Task: estimate the TASK result for an O vacancy near the interface of HfO<sub>2</sub>/SiO<sub>2</sub> on Si(001) (4.5 Å into the amorphous HfO2 from interface 2, the first interface of SiO2 with HfO2, at a site bonded to 3 Hf) (remark: one site in one model; one charge is only metastable; the glass itself may hold the carrier; not converged with the cell's size; a lower structure may be missing; the same calculation in HSE06 missed its lab check).
Answer: (+2/0) charge transition level above the Si VBM 1.10 eV